Within PET-OMAD-S (machine-learned potential), Y2TaNbO8 (space group C2) is found to have a mean atomic volume of 12.1 Å3/atom.

Ca2AuIn (space group P4/mmm) was studied in rev-vdW-DF2, where its mean atomic volume equals 25.9 Å3/atom.